Simulation summary

K2CuHCl6 (P21/c, no. 14) was studied in r2SCAN+rVV10 shifted to the HSE06 gap, where its refractive index at long wavelengths equals 2.03, its electronic permittivity equals 4.11, its refractive index at 589 nm equals 2.75, its birefringence at long wavelengths equals 0.235, its birefringence at 589 nm equals 0.525 and its onset of direct absorption at 1 per μm equals 2.09 eV.

Within r2SCAN+U+rVV10 shifted to the HSE06 gap, Cs4MnAs2Cl12 (R-3m, no. 166) is found to have a refractive index at long wavelengths of 1.93, an electronic permittivity of 3.72, a refractive index at 589 nm of 2.00, a birefringence at long wavelengths of 0.004, a birefringence at 589 nm of 0.003 and a Abbe number of 17.

Na2PbPuS4 (P2/m) was studied in r2SCAN shifted to the HSE06 gap, where its refractive index at long wavelengths equals 2.64, its electronic permittivity equals 6.95, its refractive index at 589 nm equals 2.73, its birefringence at long wavelengths equals 0.418, its birefringence at 589 nm equals 0.658 and its onset of direct absorption at 1 per μm equals 1.17 eV.

KNO (C2/m, no. 12) was studied in r2SCAN shifted to the HSE06 gap, where its refractive index at long wavelengths equals 1.65, its electronic permittivity equals 2.72, its refractive index at 589 nm equals 1.69, its birefringence at long wavelengths equals 0.447, its birefringence at 589 nm equals 0.516 and its onset of direct absorption at 1 per μm equals 4.09 eV.

Within r2SCAN shifted to the HSE06 gap, RbPaV2O8 (P-3m1, no. 164) is found to have a refractive index at long wavelengths of 1.86, an electronic permittivity of 3.46, a refractive index at 589 nm of 1.91, a birefringence at long wavelengths of 0.072, a birefringence at 589 nm of 0.070 and a Abbe number of 23.

Ba3P2S8 (P21/c, no. 14) was studied in r2SCAN+rVV10 shifted to the HSE06 gap, where its refractive index at long wavelengths equals 2.22, its electronic permittivity equals 4.94, its refractive index at 589 nm equals 2.31, its birefringence at long wavelengths equals 0.027, its birefringence at 589 nm equals 0.033 and its Abbe number equals 19.

Within r2SCAN+rVV10 shifted to the HSE06 gap, Rb4CeTb3S8 (R-3m) is found to have a refractive index at long wavelengths of 2.00, an electronic permittivity of 4.01, a refractive index at 589 nm of 2.05, a birefringence at long wavelengths of 0.076, a birefringence at 589 nm of 0.088 and a Abbe number of 26.

Rb3BrF2 (Immm) was studied in r2SCAN+rVV10 shifted to the HSE06 gap, where its refractive index at long wavelengths equals 1.52, its electronic permittivity equals 2.30, its refractive index at 589 nm equals 1.53, its birefringence at long wavelengths equals 0.008, its birefringence at 589 nm equals 0.009 and its Abbe number equals 51.